First-principles data

VCoB3 in Cmcm by PBE -> magnetization M 0.0 μB/atom